Te_S (site 2 of 4) in Zr2TiSnS8 (P2/m) (substitution level 1/16) was studied in HSE06+D3(BJ) (remark: doubtful: it includes the strain energy of another functional's geometry), where its energy of substitution equals 1.5 eV.
Within HSE06, Mn2CoBi3S6 (C2/m) (remark: doubtful) is found to have an atomic volume of 22 A^3/atom.
Within PBEsol, the (0 0 1) surface plane of AgBS2 (C2/c) (film thickness 4.6 Å) is found to have a valence band maximum below the vacuum level of 6.2 eV.
Within PBEsol, Ti2Pt (I4/mmm) is found to have a compression modulus of 177 GPa.
Sn_In (site 3 of 4) in In3AsSb2 (P-4m2) (substitution level 1/12) was studied in PET-OMat-S (machine-learned potential), where its energy of substitution equals 0.4 eV.
Zr2S3 (R-3) was studied in HSE06, where its calculated bandgap energy equals 0.0 eV.
Within r²SCAN, neutral Va_Al in ScAl2 (Cmmm) (simulation box of 72 atoms) is found to have a mean outward displacement of first-shell atoms from the defect site of -0.189 angstrom and a largest atomic shift in the host crystal of 0.190 angstrom.
An isolated sheet of HfTaS2Se2 (Cm) (1 ML) was studied in HSEsol, where its average DOS within approximately ±0.2 eV of the Fermi level equals 0.311 states/eV per atom.
Ni6BSn2 (Fm-3m) was studied in PBEsol, where its compression modulus equals 189 GPa.
The (110) surface of Pb3Se2Te (P2/m) (7.6 Å film) was studied in HSEsol, where its electron affinity (EA) equals 4.1 eV.
Fe_Ni in MnRh4NiGa2 (P4/mmm) (substitution level 1/4) was studied in MACE-MPA-0 (machine-learned potential), where its energy of substitution equals -0.4 eV.
Within PBEsol, the (0 1 0) surface plane of Y4CoPd (C2/c) (film thickness 13.1 Å) is found to have a work function Φ of 3.1 eV.
Neutral C_i in Ti3Pd2Al2 (R-3m) (simulation box of 28 atoms) was studied in PBEsol+DMFT, where its maximum PM-phase persistent d-shell moment equals 0.775 μ_B and its largest instantaneous d-electron local moment equals 1.773 μ_B.
The (100) surface of Ca4PbTe5 (I4/mmm) (4.5 Å film) was studied in r²SCAN, where its mean nearest-neighbor separation equals 3.013 angstrom, its geometric slab thickness excluding atomic radii equals 2.963 angstrom and its closest atom–atom distance equals 2.981 angstrom.
Within r2SCAN+rVV10, neutral Va_O (next to 1 H) in H2CuFe2As2O10 (P-1) (simulation box of 34 atoms) (remark: not the ground state) is found to have a maximum atom-resolved spin moment of 4.045 μ_B.
Within MS0, wolframite InNbO4 is found to have a calculated width of the largest electronic gap close to EF of 3.709 eV and a calculated HOMO-LUMO energy gap ΔEHL of 3.709 eV.
Within MACE-MPA-0 (machine-learned potential), Sc4CuAg5 (Cmmm) is found to have a compression modulus of 83 GPa.
Neutral Va_Cd (site 1 of 5) in Cd5Zn2Se3Te4 (R3m) (simulation box of 42 atoms) was studied in HSE06 (remark: doubtful: the run may have ended in a false, metastable or unconverged electronic or spin state), where its calculated width of the largest electronic gap close to EF equals 1.540 eV and its calculated HOMO-LUMO energy gap ΔEHL equals 0.000 eV.
CdZn2SeTe2 (I-4m2) was studied in r²SCAN, where its me* equals 0.10 m0.
The (010) surface of GaAl4P4As (Cm) (7.8 Å film) was studied in PBEsol, where its electron affinity (EA) equals 4.4 eV.
Within HISS, Sn_Al (site 2 of 2) in Sr3LaTaAl3O12 (Amm2) (substitution level 1/6) is found to have an average DOS within approximately ±0.4 eV of the Fermi level of 0.225 states/eV per atom.
AuCu2SiS4 (I-42m) was studied in MACE-MPA-0 (machine-learned potential), where its atomic volume equals 19 A^3/atom.
Within r2SCAN+D3(BJ)-ATM+SOC, Be_Bi in Bi2O2Te (I4/mmm) (substitution level 1/10) is found to have a calculated HOMO-LUMO energy gap ΔEHL of 0.000 eV.
Within r²SCAN, MgCd3AsSe2I (P1) is found to have an atomic volume of 31 A^3/atom.
Sb_Se (site 3 of 7) in ordered In0.125Ga0.875Te0.125Se0.875 (P3m1) (substitution level 1/21) was studied in LDA (remark: doubtful: the moment doesn't fit the electron count, so bands are partly filled on this k-mesh), where its calculated HOMO-LUMO energy gap ΔEHL equals 0.000 eV.
Within HSE06, the (0 0 1) surface plane of CdGa2SnO6 (C2/c) (film thickness 5.5 Å) is found to have a surface energy per unit area of 0.7 J/m^2.
Within optB88-vdW, a (11-20)-cut slab of CaNbB4 (≈8-Å-thick layer) is found to have a work function Φ of 3.8 eV.
Within LAK, NbW2CN2 (Amm2) (remark: doubtful: it includes the strain energy of another functional's geometry) is found to have an enthalpy of formation of -0.5 eV/atom.
ZrNH (P4/nmm) was studied in HSE06, where its calculated bandgap energy equals 0.9 eV.
Neutral Va_Ca (14-fold site) in Ca3PdAg2 (P4/mmm) (simulation box of 24 atoms) was studied in PBEsol (remark: doubtful), where its average DOS within approximately ±0.4 eV of the Fermi level equals 0.498 states/eV per atom.
The (0 1 0) surface plane of Pb3SSe2 (P2_1/m) (film thickness 8.5 Å) was studied in TASK, where its calculated bandgap energy equals 2.2 eV.
The (101) surface of Ti3MoCo2 (P4/mmm) (11.4 Å film) was studied in r2SCAN+rVV10, where its surface energy per unit area equals 3.0 J/m^2.